La4Ti3O12 (0001) [R-3] on top of TiO2 (101) [P42/mnm], lattice match 2 by r2SCAN+rVV10 with HSE06 band edges → ΔE_v (La4Ti3O12 relative to TiO2) -0.0404 eV, ΔE_c (La4Ti3O12 relative to TiO2) 1.08 eV